DFT results

gaseous TeMe(NEt2), name: (diethylamido)(methyl)tellurium by ωB97X-D3(BJ) → ZPVE 4.798 eV
gaseous SeMe(OSiMe3)⁻, doublet, anion of: methyl(trimethylsiloxo)selenium by ωB97X-D3(BJ) → ZPVE 4.113 eV
gaseous Cr(CO)5(NCMe)⁻, doublet, in loosely held pieces, anion of: (acetonitrile)pentacarbonylchromium by ωB97X-D3(BJ) → ZPVE 2.393 eV
gaseous Pt(NH2)(acac), name: (acetylacetonato)(amido)platinum by ωB97X-D3(BJ) → ZPVE 3.827 eV
gaseous SiMe3(hfac), name: (hexafluoroacetylacetonato)trimethylsilane by ωB97X-D3(BJ) → ZPVE 4.897 eV
gaseous Mg(tBu)2⁻, doublet, anion of: bis(tert-butyl)magnesium by ωB97X-D3(BJ) → ZPVE 6.488 eV
gaseous GeF(hmds)⁺, doublet, cation of: (bis(trimethylsilyl)amido)fluorogermanium by ωB97X-D3(BJ) → ZPVE 6.298 eV
gaseous Co(NH2)(iPr-amd), name: amido(N,N'-diisopropylacetamidinato)cobalt by ωB97X-D3(BJ) → ZPVE 7.353 eV
gaseous Mg(NEtMe)2⁺, doublet, cation of: bis(ethylmethylamido)magnesium by ωB97X-D3(BJ) → ZPVE 5.966 eV
gaseous GeH3(hmds), name: (bis(trimethylsilyl)amino)germane by ωB97X-D3(BJ) → ZPVE 6.943 eV
gaseous Zr(OMe)4(NCMe), name: (acetonitrile)tetramethoxozirconium by ωB97X-D3(BJ) → ZPVE 5.788 eV
gaseous LaH(iPr)2⁺, doublet, cation of: hydridodiisopropyllanthanum by ωB97X-D3(BJ) → ZPVE 5.106 eV
gaseous Nb(SiMe3)Cl4, name: tetrachloro(trimethylsilyl)niobium by ωB97X-D3(BJ) → ZPVE 3.222 eV
gaseous In(NH2)(NHtBu)2, name: amidobis(tert-butylamido)indium by ωB97X-D3(BJ) → ZPVE 8.217 eV
gaseous W(CO)4(thf)⁺, doublet, cation of: tetracarbonyl(tetrahydrofuran)tungsten by ωB97X-D3(BJ) → ZPVE 4.166 eV
gaseous MoCl5(NiPr2), name: pentachloro(diisopropylamido)molybdenum by ωB97X-D3(BJ) → ZPVE 5.567 eV
gaseous Cr(CO)5(NCMe), name: (acetonitrile)pentacarbonylchromium by ωB97X-D3(BJ) → ZPVE 2.469 eV
gaseous Mo(CO)5(NMe3), name: pentacarbonyl(trimethylamine)molybdenum by ωB97X-D3(BJ) → ZPVE 4.527 eV
gaseous NbCl4(NHtBu)⁺, doublet, cation of: (tert-butylamido)tetrachloroniobium by ωB97X-D3(BJ) (remark: the ion is at best metastable) → ZPVE 3.918 eV
gaseous Pt(CO)3(NMe3)⁺, doublet, cation of: tricarbonyl(trimethylamine)platinum by ωB97X-D3(BJ) → ZPVE 4.021 eV
gaseous MgCp(NHtBu)⁺, doublet, cation of: (tert-butylamido)(cyclopentadienyl)magnesium by ωB97X-D3(BJ) → ZPVE 6.048 eV
gaseous VEt3(OH)⁻, triplet, anion of: triethyl(hydroxo)vanadium by ωB97X-D3(BJ) → ZPVE 5.489 eV
gaseous ScCl3(py), name: trichloro(pyridine)scandium by ωB97X-D3(BJ) → ZPVE 2.605 eV